DFT results

GGA-PBE run on In3PAsSb(010) (Imm2), 6.5 Å film finished: CBM depth below vacuum = 4.55 eV
GGA-PBEsol run on GeSnSi4N8 (Pm) finished: electron band mass = 0.42 m_0
rev-vdW-DF2 run on ferric oxychloride (FeOCl) (Pmmn), freestanding sheet, 2 layers (remark: not the ground state) finished: avg. NN distance r_NN = 2.049 angstrom, z_max − z_min of the atomic positions = 12.98 angstrom, mean interlayer spacing ⟨d⟩ = 7.828 angstrom
Stillinger-Weber (force field) run on HgZnSeTe (P3m1) finished: Hill-averaged shear modulus G_H = 20.72 GPa, E_VRH = 55.04 GPa, elastic stiffness coefficient c11 = 78.54 GPa, elastic stiffness coefficient c12 = 39.67 GPa, elastic stiffness coefficient c13 = 38.27 GPa, elastic stiffness coefficient c33 = 91.98 GPa